Calculated properties

At the the Bethe-Salpeter equation (on r2SCAN's bands) level, AgNO$_{2}$ (silver nitrite) in #44 shows a total oscillator strength of the first bright exciton of 1.45 per nm³, a height of the lowest singlet exciton above the lowest triplet of 696.6 meV, a best-polarised oscillator strength of the first bright exciton of 4.4 per nm³, a binding energy of the lowest singlet exciton by the Bethe-Salpeter equation of 1.489 eV and a height of the first bright exciton above the lowest singlet of 696 meV.

At the the Bethe-Salpeter equation (on r2SCAN's bands) level, Hg$_{3}$SiTe$_{2}$F$_{6}$ in #164 shows a total oscillator strength of the first bright exciton of 10.92 per nm³, a height of the lowest singlet exciton above the lowest triplet of 423.1 meV, a binding energy of the lowest singlet exciton by the Bethe-Salpeter equation of 0.372 eV and a height of the first bright exciton above the lowest singlet of 0.000 meV.

According to the Bethe-Salpeter equation (on r2SCAN's bands), α-NaOH in Cmcm has a total oscillator strength of the first bright exciton of 1.97 per nm³, a height of the lowest singlet exciton above the lowest triplet of 243.3 meV, a best-polarised oscillator strength of the first bright exciton of 5.9 per nm³, a binding energy of the lowest singlet exciton by the Bethe-Salpeter equation of 1.297 eV, a height of the first bright exciton above the lowest singlet of 0.000 meV and a separation of the lowest singlet from the first that isn't dark of 0.000 meV.

At the the Bethe-Salpeter equation (on r2SCAN's bands) level, Na5Co2Al3O10 in C2/m shows a total oscillator strength of the first bright exciton of 0.18 per nm³, a height of the lowest singlet exciton above the lowest triplet of 718.1 meV, a best-polarised oscillator strength of the first bright exciton of 0.5 per nm³, a binding energy of the lowest singlet exciton by the Bethe-Salpeter equation of 2.711 eV, a height of the first bright exciton above the lowest singlet of 1526 meV and a separation of the lowest singlet from the first that isn't dark of 1176 meV.

According to the Bethe-Salpeter equation (on r2SCAN's bands), LiAlO2 in I41/amd has a total oscillator strength of the first bright exciton of 8.50 per nm³, a best-polarised oscillator strength of the first bright exciton of 12.7 per nm³, a binding energy of the lowest singlet exciton by the Bethe-Salpeter equation of 0.630 eV and a height of the first bright exciton above the lowest singlet of 0.000 meV.

At the the Bethe-Salpeter equation (on r2SCAN's bands) level, HB4O5F3 in P21 shows a total oscillator strength of the first bright exciton of 0.12 per nm³, a height of the lowest singlet exciton above the lowest triplet of 299.4 meV, a best-polarised oscillator strength of the first bright exciton of 0.4 per nm³, a binding energy of the lowest singlet exciton by the Bethe-Salpeter equation of 1.629 eV, a height of the first bright exciton above the lowest singlet of 0.000 meV and a separation of the lowest singlet from the first that isn't dark of 0.000 meV.

According to the Bethe-Salpeter equation (on r2SCAN's bands), ZnLiCsS$_{2}$ in #119 has a total oscillator strength of the first bright exciton of 1.61 per nm³, a height of the lowest singlet exciton above the lowest triplet of 62.9 meV, a best-polarised oscillator strength of the first bright exciton of 2.4 per nm³, a binding energy of the lowest singlet exciton by the Bethe-Salpeter equation of 0.281 eV, a height of the first bright exciton above the lowest singlet of 0.000 meV and a separation of the lowest singlet from the first that isn't dark of 0.000 meV.

At the the Bethe-Salpeter equation (on r2SCAN's bands) level, Mg$_{2}$K$_{2}$O$_{3}$ in #14 shows a total oscillator strength of the first bright exciton of 0.16 per nm³, a height of the lowest singlet exciton above the lowest triplet of 97.5 meV, a best-polarised oscillator strength of the first bright exciton of 0.5 per nm³, a binding energy of the lowest singlet exciton by the Bethe-Salpeter equation of 0.711 eV, a height of the first bright exciton above the lowest singlet of 0.000 meV and a separation of the lowest singlet from the first that isn't dark of 0.000 meV.

According to the Bethe-Salpeter equation (on r2SCAN's bands), PbBrCl (lead bromochloride) in #62 has a total oscillator strength of the first bright exciton of 9.77 per nm³, a height of the lowest singlet exciton above the lowest triplet of 199.8 meV, a binding energy of the lowest singlet exciton by the Bethe-Salpeter equation of 0.317 eV and a height of the first bright exciton above the lowest singlet of 0.000 meV.

At the the Bethe-Salpeter equation (on r2SCAN's bands) level, MoOCl$_{4}$ (molybdenum oxytetrachloride) in #2 shows a total oscillator strength of the first bright exciton of 0.62 per nm³, a height of the lowest singlet exciton above the lowest triplet of 787.5 meV, a binding energy of the lowest singlet exciton by the Bethe-Salpeter equation of 1.338 eV and a height of the first bright exciton above the lowest singlet of 309 meV.

According to the Bethe-Salpeter equation (on r2SCAN's bands), TaKOBr$_{4}$ in #5 has a total oscillator strength of the first bright exciton of 0.47 per nm³, a height of the lowest singlet exciton above the lowest triplet of 399.6 meV, a best-polarised oscillator strength of the first bright exciton of 1.4 per nm³, a binding energy of the lowest singlet exciton by the Bethe-Salpeter equation of 1.004 eV and a height of the first bright exciton above the lowest singlet of 70 meV.

At the the Bethe-Salpeter equation (on r2SCAN's bands) level, LiKO in #64 shows a total oscillator strength of the first bright exciton of 0.57 per nm³, a height of the lowest singlet exciton above the lowest triplet of 74.2 meV, a best-polarised oscillator strength of the first bright exciton of 1.7 per nm³, a binding energy of the lowest singlet exciton by the Bethe-Salpeter equation of 0.744 eV, a height of the first bright exciton above the lowest singlet of 0.000 meV and a separation of the lowest singlet from the first that isn't dark of 0.000 meV.

According to the Bethe-Salpeter equation (on r2SCAN's bands), ZrCl$_{4}$ (zirconium tetrachloride) in #13 has a total oscillator strength of the first bright exciton of 0.12 per nm³, a height of the lowest singlet exciton above the lowest triplet of 256.1 meV, a binding energy of the lowest singlet exciton by the Bethe-Salpeter equation of 2.023 eV and a height of the first bright exciton above the lowest singlet of 504 meV.

At the the Bethe-Salpeter equation (on r2SCAN's bands) level, BrF$_{3}$ (bromine trifluoride) in #36 shows a total oscillator strength of the first bright exciton of 0.20 per nm³, a height of the lowest singlet exciton above the lowest triplet of 920.0 meV, a binding energy of the lowest singlet exciton by the Bethe-Salpeter equation of 2.563 eV and a height of the first bright exciton above the lowest singlet of 1880 meV.

According to the Bethe-Salpeter equation (on r2SCAN's bands), alpha-sodium tetraborate has a total oscillator strength of the first bright exciton of 0.11 per nm³, a best-polarised oscillator strength of the first bright exciton of 0.3 per nm³, a binding energy of the lowest singlet exciton by the Bethe-Salpeter equation of 1.367 eV, a height of the first bright exciton above the lowest singlet of 0.000 meV and a separation of the lowest singlet from the first that isn't dark of 0.000 meV.

According to the Bethe-Salpeter equation (on r2SCAN's bands), CsBrF$_{4}$ (cesium tetrafluorobromate) in #71 has a total oscillator strength of the first bright exciton of 0.21 per nm³, a height of the lowest singlet exciton above the lowest triplet of 807.7 meV, a best-polarised oscillator strength of the first bright exciton of 0.6 per nm³, a binding energy of the lowest singlet exciton by the Bethe-Salpeter equation of 3.411 eV and a height of the first bright exciton above the lowest singlet of 2205 meV.